{"formula": "a shorted capacitor of polar (Pca21) ZrO2 (001) between Mo(110) electrodes", "case": "8 cation planes thick, bcc Mo strained to fit the film, abrupt single-domain model, polarization counted from cubic fluorite, with 1 O removed for each outermost cation at its top interface, polarized away from the top interface, planes counted from the interface that the polarization points away from", "xc": "r2SCAN+rVV10", "remark": "not checked against measurements", "mean QTAIM charge of the cations in cation plane 7 [e]": 2.67, "mean QTAIM charge of the cations in cation plane 8 [e]": 2.24}
{"formula": "wurtzite Zn0.67Mg0.33O(0001) sandwiched between short-circuited W-terminated WN(0001) electrodes", "case": "8 cation planes thick, ordered alloy with zigzag chains of the rarer cation, NiAs-type WN strained to fit the film, single domain, planes counted from the interface that the polarization points away from", "xc": "r2SCAN+rVV10", "remark": "not checked against measurements; an interface reacted", "mean QTAIM charge of the cations in cation plane 7 [e]": 1.38, "mean QTAIM charge of the cations in cation plane 8 [e]": 0.87}
{"formula": "a shorted capacitor of polar (Pca21) Hf0.5Zr0.5O2 (001) between W(110) electrodes", "case": "8 cation planes thick, ordered alloy, bcc W strained to fit the film, abrupt single-domain model, polarization counted from cubic fluorite, with Mg in place of all the outermost cations and 1 O removed for each outermost cation at its top interface, polarized away from the top interface, planes counted from the interface that the polarization points away from", "xc": "r2SCAN+rVV10", "remark": "not checked against measurements; the film became distorted at an interface", "mean QTAIM charge of the cations in cation plane 7 [e]": 2.67, "mean QTAIM charge of the cations in cation plane 8 [e]": 2.32}
{"formula": "ferroelectric Pca2_1 HfO2(001) film sandwiched between Ti-terminated TiN(111) electrodes under short-circuit conditions", "case": "8 cation planes thick, rock-salt TiN strained to fit the film, abrupt single-domain model, polarization counted from cubic fluorite, with 1/2 O removed for each outermost cation at its top interface, polarized toward the top interface, planes counted from the interface that the polarization points away from", "xc": "r2SCAN+rVV10", "remark": "not checked against measurements", "mean QTAIM charge of the cations in cation plane 7 [e]": 2.62, "mean QTAIM charge of the cations in cation plane 8 [e]": 1.47}
{"formula": "a shorted capacitor of polar (Pca21) ZrO2 (001) between W(110) electrodes", "case": "8 cation planes thick, bcc W strained to fit the film, abrupt single-domain model, polarization counted from cubic fluorite, with 1/2 O added and 1/2 H added for each outermost cation at its top interface, polarized toward the top interface, planes counted from the interface that the polarization points away from", "xc": "r2SCAN+rVV10", "remark": "not checked against measurements", "mean QTAIM charge of the cations in cation plane 7 [e]": 2.68, "mean QTAIM charge of the cations in cation plane 8 [e]": 2.51}
{"formula": "a shorted capacitor of tetragonal (P4mm) KNbO3 (001) between Au(001) electrodes", "case": "16 cation planes thick, ending in NbO2 below and KO above, fcc Au strained to fit the film, abrupt single-domain model, polarized toward the top interface, planes counted from the interface that the polarization points away from", "xc": "r2SCAN+rVV10", "remark": "not checked against measurements", "mean QTAIM charge of the cations in cation plane 7 [e]": 2.84, "mean QTAIM charge of the cations in cation plane 8 [e]": 0.84, "mean QTAIM charge of the cations in cation plane 9 [e]": 2.84, "mean QTAIM charge of the cations in cation plane 10 [e]": 0.84, "mean QTAIM charge of the cations in cation plane 11 [e]": 2.84, "mean QTAIM charge of the cations in cation plane 12 [e]": 0.84}
{"formula": "KNbO3(001) thin-film capacitor (polar tetragonal P4mm phase) with Ir-terminated IrAl(001) electrodes at zero bias (short circuit)", "case": "16 cation planes thick, ending in NbO2 below and KO above, CsCl-type IrAl strained to fit the film, abrupt single-domain model, polarized toward the top interface, reached by spontaneous reversal from the opposite polarity, planes counted from the interface that the polarization points away from", "xc": "r2SCAN+rVV10", "remark": "not checked against measurements; the electrode is strained by up to 6.1%", "mean QTAIM charge of the cations in cation plane 7 [e]": 2.85, "mean QTAIM charge of the cations in cation plane 8 [e]": 0.83, "mean QTAIM charge of the cations in cation plane 9 [e]": 2.85, "mean QTAIM charge of the cations in cation plane 10 [e]": 0.83, "mean QTAIM charge of the cations in cation plane 11 [e]": 2.85, "mean QTAIM charge of the cations in cation plane 12 [e]": 0.83}
{"formula": "zero-bias junction of w-Al0.86B0.14N(0001) with V-terminated VN(111) on both sides", "case": "8 cation planes thick, ordered alloy with zigzag chains of the rarer cation, rock-salt VN strained to fit the film, single domain, planes counted from the interface that the polarization points away from", "xc": "r2SCAN+rVV10", "remark": "not checked against measurements; an interface reacted", "mean QTAIM charge of the cations in cation plane 7 [e]": 2.37, "mean QTAIM charge of the cations in cation plane 8 [e]": 1.73}
{"formula": "ferroelectric Pca2_1 ZrO2(001) film sandwiched between O-terminated IrO2(100) electrodes under short-circuit conditions", "case": "8 cation planes thick, rutile IrO2 strained to fit the film, single domain, polarization counted from cubic fluorite, polarized from bottom to top, with one O moved from the film's outermost layer into the electrode at the bottom interface, one per 80 Å², neutral cell, planes counted from the interface that the polarization points away from", "xc": "r2SCAN+rVV10", "remark": "not checked against measurements; an electrode reconstructed; the film didn't stay uniform, so its phase and any polarization are only the starting ones", "mean QTAIM charge of the cations in cation plane 7 [e]": 2.67, "mean QTAIM charge of the cations in cation plane 8 [e]": 2.65}
{"formula": "shorted ZrO2 FeCAP (Pca21 phase, (001) orientation) with RuAl(110) on both sides", "case": "8 cation planes thick, CsCl-type RuAl strained to fit the film, abrupt single-domain model, polarization counted from cubic fluorite, polarized from bottom to top, with one O moved from the film's outermost layer into the electrode at the top interface, one per 80 Å², neutral cell, planes counted from the interface that the polarization points away from", "xc": "r2SCAN+rVV10", "remark": "not checked against measurements", "mean QTAIM charge of the cations in cation plane 7 [e]": 2.67, "mean QTAIM charge of the cations in cation plane 8 [e]": 2.27}